Simulation summary

According to GGA-PBEsol, SrBaGe in F-43m, no. 216 has a mean atomic volume of 39 Å^3/atom. At the GGA-PBEsol level, In2PtSc3 in P4/mmm, no. 123 shows an incompressibility of 80 GPa.